Computed values

crystal	system	method	remark	adsorption energy of the intact molecule, negative when bound [eV]
TiN (100), bare	bis(ethylcyclopentadienyl)ruthenium adsorbed on a full inhibitor layer of pyrrole (bound by pyrrole → C4H4N* + ½ H2; 3.9 per nm²), 1.78 nm² cell	optB88-vdW//r2SCAN+rVV10	not checked against measurements; its electronic state is in doubt	-0.87
bare Ru(0001)	tetrakis(dimethylamido)hafnium adsorbed on a full inhibitor layer of p-toluidine (bound by toluidine → C7H8N* + ½ H2; 1.9 per nm²), 1.57 nm² cell	optB88-vdW//r2SCAN+rVV10	not checked against measurements	-1.01
chlorine-functionalized SiO2(101) in the α-cristobalite phase with 4.9 Cl per nm²	tetrakis(ethylmethylamido)hafnium adsorbed, 1.63 nm² cell	optB88-vdW//r2SCAN+rVV10	not checked against measurements	-0.98
amorphous HfO2 with 6.7 F per nm²	MoO2Cl2 adsorbed on a full inhibitor layer of (dimethylamino)trimethylsilane (bound by SiMe3(NMe2) + F* → C2H6N* + SiC3H9F; 2.5 per nm²), 1.19 nm² cell	optB88-vdW//r2SCAN+rVV10	not checked against measurements; includes a rearrangement of the surface; one patch of a glass that a learned potential made; the slab has a lower form	-1.22
clean copper (111) surface	HfCl4 adsorbed on a full inhibitor layer of pinacolborane (bound by HBpin → BC6H12O2* + ½ H2; 2.7 per nm²), 1.48 nm² cell	r2SCAN+rVV10	not checked against measurements	-0.35
bare W(110)	MoCl5 adsorbed on a full inhibitor layer of phenol (bound by phenol → C6H5O* + ½ H2; 2.7 per nm²), less one molecule per cell,, 1.48 nm² cell	rev-vdW-DF2//r2SCAN+rVV10	not checked against measurements	-4.12
fluorine-functionalized amorphous Al2O3 at a coverage of 7.2 F/nm²	bis(ethylcyclopentadienyl)ruthenium adsorbed on a full inhibitor layer of aniline (bound by aniline → aniline*; 0.9 per nm²), 1.11 nm² cell	ωB97M-V//r2SCAN+rVV10	not checked against measurements; one patch of a glass that a learned potential made; the slab has a lower form	-0.98
clean molybdenum (110) surface	MoO2Br2 adsorbed on a full inhibitor layer of butanethiol (bound by BuSH → C4H9S* + ½ H2; 5.9 per nm²), 1.54 nm² cell	optB88-vdW//r2SCAN+rVV10	not checked against measurements; it binds more strongly between the inhibitors; the adsorbed precursor is ionized, so this holds only at about one per cell	-0.82